First-principles data

| Compound | Space group | Case | Functional | Remark | Magnetization M [Bohr magnetons per atom] | experiment |
|---|---|---|---|---|---|---|
| NiMnBaF7 | C2 | - | r2SCAN meta-GGA | - | 0.20 | - |
| nickel(II) metaphosphate | P-31m | - | DFT (PBE) | not the ground state | 0.22 | - |
| CoMoSi | F-43m | - | revPBE | - | 0.23 | - |
| Ni2Pt3RhFe2 | Cmmm | - | WC | - | 1.17 | - |
| NiPtFe6 | P-6m2 | - | DFT (PBEsol) | - | 0.77 | - |
| VAsBr | Cmmm | - | HSE03 | - | 0.11 | - |
| Ni2CoFe | F-43m | - | DFT (PBE) | - | 1.37 | - |
| NiCoNbSi2 | I-4m2 | - | DFT (PBEsol) | - | 0.05 | - |
| VWO4 | Cmmm | - | revPBE | - | 0.37 | - |
| ZnCo | P-6m2 | +2.25% (0001) biaxial strain | DFT (PBE) | - | 0.66 | - |
| manganese distannide | I4/mcm | ε_[100] = +1%, uniaxial | DFT (PBE) | - | 0.74 | - |
| tetramanganese nitride | Pm-3m | - | r2SCAN meta-GGA | - | 2.82 | saturation moment per atom 0.24 μB |
| tetragonal ferrous telluride | - | - | rev-vdW-DF2 | - | 0.98 | - |
| HfFeO3 | R-3 | - | HSE06 hybrid DFT | - | 0.80 | - |
| sodium ferrite | R-3m | ε_[0001] = +1.6%, uniaxial | DFT-LDA | - | 0.25 | - |
| Mn2AuAl | P4/mmm | on the lattice of Mn2AuZn | DFT (PBE) | - | 0.00 | - |